{"compound": "orthorhombic LaScO3", "space_group": "Pnma", "system": "+1.2% biaxial strain in the (001) plane", "method": "PBE", "E_strained − E_unstrained [meV atom⁻¹]": 2.866, "avg. in-plane stress (+ = tension) [GPa]": 2.901}
{"compound": "BaSrTi2O6", "space_group": "Fm-3m", "system": "+1.5% (111) biaxial strain, out-of-plane dimension fixed", "method": "MACE-MPA-0 (machine-learned potential)", "E_strained − E_unstrained [meV atom⁻¹]": 7.296, "avg. in-plane stress (+ = tension) [GPa]": 5.927}
{"compound": "CsCNS", "space_group": "Pnma", "system": "+1% (001) biaxial strain, out-of-plane dimension fixed", "method": "PBEsol", "E_strained − E_unstrained [meV atom⁻¹]": 0.225, "avg. in-plane stress (+ = tension) [GPa]": 0.257}
{"compound": "Sn2CSiO8", "space_group": "C2", "system": "+3% (100) biaxial strain, out-of-plane dimension fixed", "method": "PBE", "E_strained − E_unstrained [meV atom⁻¹]": 3.178, "avg. in-plane stress (+ = tension) [GPa]": 1.520}
{"compound": "Ag5CuIn2", "space_group": "Pmm2", "system": "+3.6% [100]/[001] shear strain", "method": "SevenNet-0 (machine-learned potential)", "E_strained − E_unstrained [meV atom⁻¹]": 0.730, "shear component of the stress tensor [GPa]": 0.363}
{"compound": "Ge13Si", "space_group": "R3m", "system": "+1.5% biaxial strain in the (10-10) plane", "method": "PBEsol", "E_strained − E_unstrained [meV atom⁻¹]": 4.666, "avg. in-plane stress (+ = tension) [GPa]": 2.085}
{"compound": "wurtzite InN", "space_group": "P63mc", "system": "-3% biaxial strain in the (10-10) plane, other dimensions held", "method": "PBE", "E_strained − E_unstrained [meV atom⁻¹]": 27.34, "avg. in-plane stress (+ = tension) [GPa]": -9.445}
{"compound": "T2-MgAl2C2", "system": "+1.2% (0001) biaxial strain", "method": "MACE-MPA-0+D3(BJ) (machine-learned potential)", "E_strained − E_unstrained [meV atom⁻¹]": 4.102, "avg. in-plane stress (+ = tension) [GPa]": 4.708}
{"compound": "K2SnGeCl6", "space_group": "Pm", "system": "+0.75% (100) biaxial strain", "method": "LAK", "E_strained − E_unstrained [meV atom⁻¹]": 0.079, "avg. in-plane stress (+ = tension) [GPa]": 0.160}
{"compound": "In2Ga3AsN4", "space_group": "P1", "system": "+0.8% uniaxial strain along [001]", "method": "PET-MAD-S 1.6 (machine-learned potential)", "E_strained − E_unstrained [meV atom⁻¹]": 0.510, "uniaxial normal stress (compression negative) [GPa]": 1.425}
{"compound": "ordered Mg0.5Zn0.5O", "space_group": "R-3m", "system": "-1% (0001) biaxial strain", "method": "PBEsol", "E_strained − E_unstrained [meV atom⁻¹]": 2.325, "avg. in-plane stress (+ = tension) [GPa]": -3.726}
{"compound": "LaRu3Si2", "space_group": "P6/mmm", "system": "-2.4% (0001) biaxial strain", "method": "PBEsol", "E_strained − E_unstrained [meV atom⁻¹]": 14.62, "avg. in-plane stress (+ = tension) [GPa]": -5.475}
{"compound": "Ba2InNbO6", "space_group": "P4/mmm", "system": "+1% (001) biaxial strain", "method": "PBEsol", "E_strained − E_unstrained [meV atom⁻¹]": 2.802, "avg. in-plane stress (+ = tension) [GPa]": 3.139}
{"compound": "In2GaPAs2", "space_group": "P3m1", "system": "+3% uniaxial strain along [0001], other dimensions held", "method": "PBE", "E_strained − E_unstrained [meV atom⁻¹]": 8.109, "uniaxial normal stress (compression negative) [GPa]": 3.133}
{"compound": "Ta5Ge3", "space_group": "I4/mcm", "system": "+1% (001) biaxial strain, out-of-plane dimension fixed", "method": "PET-OMAD-S (machine-learned potential)", "E_strained − E_unstrained [meV atom⁻¹]": 4.703, "avg. in-plane stress (+ = tension) [GPa]": 4.521}
{"compound": "Sc2YInO6", "space_group": "R3", "system": "+1.5% (0001) biaxial strain", "method": "PET-OMAD-S (machine-learned potential)", "E_strained − E_unstrained [meV atom⁻¹]": 5.293, "avg. in-plane stress (+ = tension) [GPa]": 4.591}
{"compound": "MnFe2", "space_group": "C2/m", "system": "under uniaxial strain of +2.4% in the [001] direction", "method": "MACE-MPA-0 (machine-learned potential)", "E_strained − E_unstrained [meV atom⁻¹]": 4.385, "uniaxial normal stress (compression negative) [GPa]": 5.130}
{"compound": "ordered Sc0.5In0.5N", "space_group": "R-3m", "system": "+2.4% (0001) biaxial strain", "method": "PBE", "E_strained − E_unstrained [meV atom⁻¹]": 16.78, "avg. in-plane stress (+ = tension) [GPa]": 9.052}
{"compound": "ScInAl2O6", "space_group": "R3", "system": "+2% (11-20) biaxial strain", "method": "MACE-MPA-0 (machine-learned potential)", "E_strained − E_unstrained [meV atom⁻¹]": 7.330, "avg. in-plane stress (+ = tension) [GPa]": 5.532}
{"compound": "Ba2TiSnO6", "space_group": "P4/mmm", "system": "+4.5% uniaxial strain along [110], other dimensions held", "method": "PET-OMat-S (machine-learned potential)", "E_strained − E_unstrained [meV atom⁻¹]": 22.02, "uniaxial normal stress (compression negative) [GPa]": 10.76}
{"compound": "β-SiC", "system": "-0.5% (001) biaxial strain", "method": "PBE", "E_strained − E_unstrained [meV atom⁻¹]": 0.728, "avg. in-plane stress (+ = tension) [GPa]": -2.169}
{"compound": "osbornite (TiN)", "system": "under uniaxial strain of +2% in the [001] direction", "method": "GFN1-xTB (tight binding)", "E_strained − E_unstrained [meV atom⁻¹]": 3.324, "uniaxial normal stress (compression negative) [GPa]": 4.960}
{"compound": "MoGeSi", "space_group": "I4mm", "system": "+1.5% biaxial strain in the (001) plane, other dimensions held", "method": "PBEsol", "E_strained − E_unstrained [meV atom⁻¹]": 9.037, "avg. in-plane stress (+ = tension) [GPa]": 6.769}
{"compound": "ordered Mg0.8Zn0.2O", "space_group": "R-3m", "system": "-1.5% axial strain along [0001] at fixed cross-section", "method": "SevenNet-0 (machine-learned potential)", "E_strained − E_unstrained [meV atom⁻¹]": 1.875, "uniaxial normal stress (compression negative) [GPa]": -4.133}